TlPbI3 (Pm-3m), at 2 GPa
functional: PW91
harmonic average of the effective mass of holes over crystal directions: 0.075 m0